CH<sub>2</sub>CHCCH* dissociation to CHCHCCH* + H* at the (10-15) surface of ruthenium | RPBE//rev-vdW-DF2 | activation barrier relative to the adsorbed reactant: 0.56 eV | energy of the activated complex relative to the reactant in the gas phase: -2.24 eV
the reaction NH3* → NH2* + H* on Mo(110) precovered with 12.5 NH per nm², 1.12 nm² cell | r²SCAN+rVV10//rev-vdW-DF2 (remark: the same calculation in rev-vdW-DF2 missed its lab check on clean surfaces' barriers) | activation barrier relative to the adsorbed reactant: 1.09 eV | E<sub>a</sub> of the reverse step, with the products adsorbed apart as the reference: 1.59 eV | energy of the activated complex relative to the reactant in the gas phase: 0.44 eV | difference in gas-referenced transition-state energy between the covered and clean surfaces (covered − clean): 0.87 eV